- gaseous CrO2Br, name: bromodioxochromium: G0W0@ωB97X-D3(BJ)//ωB97X-D3(BJ) (remark: not checked against measurements) binding energy of occupied level 13, counted from the highest, with levels of like energy grouped 15.4 eV, binding energy of occupied level 14, counted from the highest, with levels of like energy grouped 24.6 eV, binding energy of occupied level 15, counted from the highest, with levels of like energy grouped 29.1 eV, binding energy of occupied level 16, counted from the highest, with levels of like energy grouped 29.7 eV
- gaseous TiCpF2, name: (cyclopentadienyl)difluorotitanium: G0W0@ωB97X-D3(BJ)//ωB97X-D3(BJ) (remark: not checked against measurements) binding energy of occupied level 13, counted from the highest, with levels of like energy grouped 18.2 eV, binding energy of occupied level 14, counted from the highest, with levels of like energy grouped 18.7 eV, binding energy of occupied level 15, counted from the highest, with levels of like energy grouped 23.2 eV, binding energy of occupied level 16, counted from the highest, with levels of like energy grouped 27.7 eV, binding energy of occupied level 17, counted from the highest, with levels of like energy grouped 34.7 eV
- gaseous Ir(C5Me5), name: (pentamethylcyclopentadienyl)iridium: G0W0@ωB97X-D3(BJ)//ωB97X-D3(BJ) (remark: not checked against measurements; a ground state's spin is unsure) binding energy of occupied level 13, counted from the highest, with levels of like energy grouped 12.1 eV, binding energy of occupied level 14, counted from the highest, with levels of like energy grouped 13.0 eV, binding energy of occupied level 15, counted from the highest, with levels of like energy grouped 13.3 eV, binding energy of occupied level 16, counted from the highest, with levels of like energy grouped 14.0 eV, binding energy of occupied level 17, counted from the highest, with levels of like energy grouped 14.6 eV, binding energy of occupied level 18, counted from the highest, with levels of like energy grouped 14.7 eV
- gaseous VH(OEt)3, name: triethoxohydridovanadium: G0W0@ωB97X-D3(BJ)//ωB97X-D3(BJ) (remark: not checked against measurements) binding energy of occupied level 13, counted from the highest, with levels of like energy grouped 14.8 eV, binding energy of occupied level 14, counted from the highest, with levels of like energy grouped 15.7 eV, binding energy of occupied level 15, counted from the highest, with levels of like energy grouped 16.0 eV, binding energy of occupied level 16, counted from the highest, with levels of like energy grouped 16.2 eV, binding energy of occupied level 17, counted from the highest, with levels of like energy grouped 16.2 eV, binding energy of occupied level 18, counted from the highest, with levels of like energy grouped 20.3 eV
- gaseous PtBr4, name: platinum tetrabromide: G0W0@ωB97X-D3(BJ)//ωB97X-D3(BJ) (remark: not checked against measurements; a ground state's spin is unsure) binding energy of occupied level 13, counted from the highest, with levels of like energy grouped 13.8 eV, binding energy of occupied level 14, counted from the highest, with levels of like energy grouped 14.2 eV, binding energy of occupied level 15, counted from the highest, with levels of like energy grouped 14.5 eV, binding energy of occupied level 16, counted from the highest, with levels of like energy grouped 14.6 eV, binding energy of occupied level 17, counted from the highest, with levels of like energy grouped 14.7 eV, binding energy of occupied level 18, counted from the highest, with levels of like energy grouped 14.9 eV
- gaseous MoF5(hmds), name: (bis(trimethylsilyl)amido)pentafluoromolybdenum: G0W0@ωB97X-D3(BJ)//ωB97X-D3(BJ) (remark: not checked against measurements) binding energy of occupied level 13, counted from the highest, with levels of like energy grouped 14.1 eV, binding energy of occupied level 14, counted from the highest, with levels of like energy grouped 14.3 eV, binding energy of occupied level 15, counted from the highest, with levels of like energy grouped 14.4 eV, binding energy of occupied level 16, counted from the highest, with levels of like energy grouped 14.5 eV, binding energy of occupied level 17, counted from the highest, with levels of like energy grouped 14.7 eV, binding energy of occupied level 18, counted from the highest, with levels of like energy grouped 14.8 eV
- gaseous Ti(NH2)(NMe2), name: amido(dimethylamido)titanium: G0W0@ωB97X-D3(BJ)//ωB97X-D3(BJ) (remark: not checked against measurements; a structure keeps a stray imaginary mode) binding energy of occupied level 13, counted from the highest, with levels of like energy grouped 19.8 eV, binding energy of occupied level 14, counted from the highest, with levels of like energy grouped 22.9 eV, binding energy of occupied level 15, counted from the highest, with levels of like energy grouped 25.0 eV, binding energy of occupied level 16, counted from the highest, with levels of like energy grouped 27.1 eV
- gaseous RuF(CO)2, name: dicarbonylfluororuthenium: G0W0@ωB97X-D3(BJ)//ωB97X-D3(BJ) (remark: not checked against measurements) binding energy of occupied level 13, counted from the highest, with levels of like energy grouped 33.9 eV, binding energy of occupied level 14, counted from the highest, with levels of like energy grouped 35.2 eV
- gaseous B(iPr)3, name: triisopropylborane: G0W0@ωB97X-D3(BJ)//ωB97X-D3(BJ) binding energy of occupied level 13, counted from the highest, with levels of like energy grouped 19.7 eV
- gaseous Ru(dmbd), name: (2,3-dimethylbutadiene)ruthenium: G0W0@ωB97X-D3(BJ)//ωB97X-D3(BJ) (remark: not checked against measurements) binding energy of occupied level 13, counted from the highest, with levels of like energy grouped 15.6 eV, binding energy of occupied level 14, counted from the highest, with levels of like energy grouped 16.2 eV, binding energy of occupied level 15, counted from the highest, with levels of like energy grouped 19.4 eV, binding energy of occupied level 16, counted from the highest, with levels of like energy grouped 21.1 eV, binding energy of occupied level 17, counted from the highest, with levels of like energy grouped 22.2 eV, binding energy of occupied level 18, counted from the highest, with levels of like energy grouped 23.4 eV
- gaseous Ph, name: phenyl radical: G0W0@ωB97X-D3(BJ)//ωB97X-D3(BJ) (remark: not checked against measurements) binding energy of occupied level 13, counted from the highest, with levels of like energy grouped 20.0 eV, binding energy of occupied level 14, counted from the highest, with levels of like energy grouped 23.6 eV, binding energy of occupied level 15, counted from the highest, with levels of like energy grouped 23.9 eV, binding energy of occupied level 16, counted from the highest, with levels of like energy grouped 26.7 eV
- gaseous Si(NMe2)(OMe), name: (dimethylamido)(methoxo)silicon: G0W0@ωB97X-D3(BJ)//ωB97X-D3(BJ) (remark: not checked against measurements) binding energy of occupied level 13, counted from the highest, with levels of like energy grouped 20.7 eV, binding energy of occupied level 14, counted from the highest, with levels of like energy grouped 22.4 eV, binding energy of occupied level 15, counted from the highest, with levels of like energy grouped 23.0 eV, binding energy of occupied level 16, counted from the highest, with levels of like energy grouped 27.8 eV, binding energy of occupied level 17, counted from the highest, with levels of like energy grouped 30.9 eV
- gaseous Pt(acac)2, name: bis(acetylacetonato)platinum: G0W0@ωB97X-D3(BJ)//ωB97X-D3(BJ) (remark: not checked against measurements) binding energy of occupied level 13, counted from the highest, with levels of like energy grouped 13.6 eV, binding energy of occupied level 14, counted from the highest, with levels of like energy grouped 13.8 eV, binding energy of occupied level 15, counted from the highest, with levels of like energy grouped 14.3 eV, binding energy of occupied level 16, counted from the highest, with levels of like energy grouped 14.4 eV, binding energy of occupied level 17, counted from the highest, with levels of like energy grouped 14.4 eV, binding energy of occupied level 18, counted from the highest, with levels of like energy grouped 14.7 eV
- gaseous RuOBr4, name: tetrabromooxoruthenium: G0W0@ωB97X-D3(BJ)//ωB97X-D3(BJ) (remark: not checked against measurements) binding energy of occupied level 13, counted from the highest, with levels of like energy grouped 24.7 eV, binding energy of occupied level 14, counted from the highest, with levels of like energy grouped 30.6 eV
- gaseous ScEt2(NH2), name: amidodiethylscandium: G0W0@ωB97X-D3(BJ)//ωB97X-D3(BJ) (remark: not checked against measurements) binding energy of occupied level 13, counted from the highest, with levels of like energy grouped 19.6 eV, binding energy of occupied level 14, counted from the highest, with levels of like energy grouped 23.9 eV, binding energy of occupied level 15, counted from the highest, with levels of like energy grouped 25.0 eV, binding energy of occupied level 16, counted from the highest, with levels of like energy grouped 37.5 eV
- gaseous SiF3(hmds), name: (bis(trimethylsilyl)amino)trifluorosilane: G0W0@ωB97X-D3(BJ)//ωB97X-D3(BJ) binding energy of occupied level 13, counted from the highest, with levels of like energy grouped 15.3 eV, binding energy of occupied level 14, counted from the highest, with levels of like energy grouped 15.6 eV, binding energy of occupied level 15, counted from the highest, with levels of like energy grouped 15.7 eV, binding energy of occupied level 16, counted from the highest, with levels of like energy grouped 15.8 eV, binding energy of occupied level 17, counted from the highest, with levels of like energy grouped 16.4 eV, binding energy of occupied level 18, counted from the highest, with levels of like energy grouped 17.2 eV
- gaseous NbCl5(NCMe), name: (acetonitrile)pentachloroniobium: G0W0@ωB97X-D3(BJ)//ωB97X-D3(BJ) (remark: not checked against measurements) binding energy of occupied level 13, counted from the highest, with levels of like energy grouped 24.1 eV, binding energy of occupied level 14, counted from the highest, with levels of like energy grouped 24.6 eV, binding energy of occupied level 15, counted from the highest, with levels of like energy grouped 25.6 eV, binding energy of occupied level 16, counted from the highest, with levels of like energy grouped 30.4 eV
- gaseous Rh(PF3)2, name: bis(trifluorophosphine)rhodium: G0W0@ωB97X-D3(BJ)//ωB97X-D3(BJ) (remark: not checked against measurements) binding energy of occupied level 13, counted from the highest, with levels of like energy grouped 16.3 eV, binding energy of occupied level 14, counted from the highest, with levels of like energy grouped 17.2 eV, binding energy of occupied level 15, counted from the highest, with levels of like energy grouped 18.4 eV, binding energy of occupied level 16, counted from the highest, with levels of like energy grouped 18.7 eV, binding energy of occupied level 17, counted from the highest, with levels of like energy grouped 19.3 eV, binding energy of occupied level 18, counted from the highest, with levels of like energy grouped 22.4 eV
- gaseous FeO2, name: iron dioxide: G0W0@ωB97X-D3(BJ)//ωB97X-D3(BJ) (remark: not checked against measurements; a ground state's spin is unsure) binding energy of occupied level 13, counted from the highest, with levels of like energy grouped 15.6 eV, binding energy of occupied level 14, counted from the highest, with levels of like energy grouped 15.9 eV, binding energy of occupied level 15, counted from the highest, with levels of like energy grouped 28.1 eV, binding energy of occupied level 16, counted from the highest, with levels of like energy grouped 28.9 eV
- gaseous MoO2Me, name: methyldioxomolybdenum: G0W0@ωB97X-D3(BJ)//ωB97X-D3(BJ) (remark: not checked against measurements) binding energy of occupied level 13, counted from the highest, with levels of like energy grouped 28.0 eV
- gaseous HfCl3(NC4H8), name: trichloro(pyrrolidino)hafnium: G0W0@ωB97X-D3(BJ)//ωB97X-D3(BJ) (remark: not checked against measurements) binding energy of occupied level 13, counted from the highest, with levels of like energy grouped 15.5 eV, binding energy of occupied level 14, counted from the highest, with levels of like energy grouped 16.6 eV, binding energy of occupied level 15, counted from the highest, with levels of like energy grouped 17.2 eV, binding energy of occupied level 16, counted from the highest, with levels of like energy grouped 19.7 eV, binding energy of occupied level 17, counted from the highest, with levels of like energy grouped 19.7 eV, binding energy of occupied level 18, counted from the highest, with levels of like energy grouped 24.0 eV
- gaseous Pd(O2CH)2, name: bis(formato)palladium: G0W0@ωB97X-D3(BJ)//ωB97X-D3(BJ) (remark: not checked against measurements) binding energy of occupied level 13, counted from the highest, with levels of like energy grouped 16.7 eV, binding energy of occupied level 14, counted from the highest, with levels of like energy grouped 17.3 eV, binding energy of occupied level 15, counted from the highest, with levels of like energy grouped 17.8 eV, binding energy of occupied level 16, counted from the highest, with levels of like energy grouped 20.8 eV, binding energy of occupied level 17, counted from the highest, with levels of like energy grouped 21.1 eV, binding energy of occupied level 18, counted from the highest, with levels of like energy grouped 31.0 eV
- gaseous CoCl(OH), name: chloro(hydroxo)cobalt: G0W0@ωB97X-D3(BJ)//ωB97X-D3(BJ) (remark: not checked against measurements) binding energy of occupied level 13, counted from the highest, with levels of like energy grouped 14.1 eV, binding energy of occupied level 14, counted from the highest, with levels of like energy grouped 15.1 eV, binding energy of occupied level 15, counted from the highest, with levels of like energy grouped 15.4 eV, binding energy of occupied level 16, counted from the highest, with levels of like energy grouped 17.4 eV, binding energy of occupied level 17, counted from the highest, with levels of like energy grouped 17.8 eV, binding energy of occupied level 18, counted from the highest, with levels of like energy grouped 24.5 eV
- gaseous Mo(CO)4(NH3), name: amminetetracarbonylmolybdenum: G0W0@ωB97X-D3(BJ)//ωB97X-D3(BJ) (remark: not checked against measurements) binding energy of occupied level 13, counted from the highest, with levels of like energy grouped 18.5 eV, binding energy of occupied level 14, counted from the highest, with levels of like energy grouped 29.6 eV, binding energy of occupied level 15, counted from the highest, with levels of like energy grouped 33.0 eV, binding energy of occupied level 16, counted from the highest, with levels of like energy grouped 34.0 eV
- gaseous Rh(acac)3, name: tris(acetylacetonato)rhodium: G0W0@ωB97X-D3(BJ)//ωB97X-D3(BJ) (remark: not checked against measurements) binding energy of occupied level 13, counted from the highest, with levels of like energy grouped 13.9 eV, binding energy of occupied level 14, counted from the highest, with levels of like energy grouped 14.0 eV, binding energy of occupied level 15, counted from the highest, with levels of like energy grouped 14.3 eV, binding energy of occupied level 16, counted from the highest, with levels of like energy grouped 14.7 eV, binding energy of occupied level 17, counted from the highest, with levels of like energy grouped 15.0 eV, binding energy of occupied level 18, counted from the highest, with levels of like energy grouped 15.9 eV
- gaseous Ru(EtCp)(CO), name: carbonyl(ethylcyclopentadienyl)ruthenium: G0W0@ωB97X-D3(BJ)//ωB97X-D3(BJ) (remark: not checked against measurements) binding energy of occupied level 13, counted from the highest, with levels of like energy grouped 14.4 eV, binding energy of occupied level 14, counted from the highest, with levels of like energy grouped 14.6 eV, binding energy of occupied level 15, counted from the highest, with levels of like energy grouped 14.7 eV, binding energy of occupied level 16, counted from the highest, with levels of like energy grouped 15.6 eV, binding energy of occupied level 17, counted from the highest, with levels of like energy grouped 16.9 eV, binding energy of occupied level 18, counted from the highest, with levels of like energy grouped 17.8 eV
- gaseous Nb(SiH3)Cl4, name: tetrachloro(silyl)niobium: G0W0@ωB97X-D3(BJ)//ωB97X-D3(BJ) (remark: not checked against measurements) binding energy of occupied level 13, counted from the highest, with levels of like energy grouped 24.9 eV, binding energy of occupied level 14, counted from the highest, with levels of like energy grouped 25.4 eV
- gaseous HfCp2Me, name: bis(cyclopentadienyl)(methyl)hafnium: G0W0@ωB97X-D3(BJ)//ωB97X-D3(BJ) (remark: not checked against measurements) binding energy of occupied level 13, counted from the highest, with levels of like energy grouped 20.5 eV, binding energy of occupied level 14, counted from the highest, with levels of like energy grouped 22.5 eV, binding energy of occupied level 15, counted from the highest, with levels of like energy grouped 26.9 eV, binding energy of occupied level 16, counted from the highest, with levels of like energy grouped 38.8 eV, binding energy of occupied level 17, counted from the highest, with levels of like energy grouped 39.1 eV
- gaseous Co(SiCl3)(CO)2, name: dicarbonyl(trichlorosilyl)cobalt: G0W0@ωB97X-D3(BJ)//ωB97X-D3(BJ) (remark: not checked against measurements; a ground state's spin is unsure) binding energy of occupied level 13, counted from the highest, with levels of like energy grouped 11.6 eV, binding energy of occupied level 14, counted from the highest, with levels of like energy grouped 11.6 eV, binding energy of occupied level 15, counted from the highest, with levels of like energy grouped 12.1 eV, binding energy of occupied level 16, counted from the highest, with levels of like energy grouped 12.2 eV, binding energy of occupied level 17, counted from the highest, with levels of like energy grouped 12.2 eV, binding energy of occupied level 18, counted from the highest, with levels of like energy grouped 12.3 eV
- gaseous Hacnac, name: 4-methylamino-3-penten-2-one: G0W0@ωB97X-D3(BJ)//ωB97X-D3(BJ) binding energy of occupied level 13, counted from the highest, with levels of like energy grouped 15.9 eV, binding energy of occupied level 14, counted from the highest, with levels of like energy grouped 16.7 eV, binding energy of occupied level 15, counted from the highest, with levels of like energy grouped 18.2 eV, binding energy of occupied level 16, counted from the highest, with levels of like energy grouped 19.2 eV
- gaseous Ir(thd), name: (2,2,6,6-tetramethyl-3,5-heptanedionato)iridium: G0W0@ωB97X-D3(BJ)//ωB97X-D3(BJ) (remark: not checked against measurements) binding energy of occupied level 13, counted from the highest, with levels of like energy grouped 14.2 eV, binding energy of occupied level 14, counted from the highest, with levels of like energy grouped 14.6 eV, binding energy of occupied level 15, counted from the highest, with levels of like energy grouped 15.1 eV, binding energy of occupied level 16, counted from the highest, with levels of like energy grouped 15.2 eV, binding energy of occupied level 17, counted from the highest, with levels of like energy grouped 15.9 eV, binding energy of occupied level 18, counted from the highest, with levels of like energy grouped 16.7 eV
- gaseous NbF5(py), name: pentafluoro(pyridine)niobium: G0W0@ωB97X-D3(BJ)//ωB97X-D3(BJ) (remark: not checked against measurements) binding energy of occupied level 13, counted from the highest, with levels of like energy grouped 16.3 eV, binding energy of occupied level 14, counted from the highest, with levels of like energy grouped 17.0 eV, binding energy of occupied level 15, counted from the highest, with levels of like energy grouped 17.1 eV, binding energy of occupied level 16, counted from the highest, with levels of like energy grouped 17.4 eV, binding energy of occupied level 17, counted from the highest, with levels of like energy grouped 19.0 eV, binding energy of occupied level 18, counted from the highest, with levels of like energy grouped 21.7 eV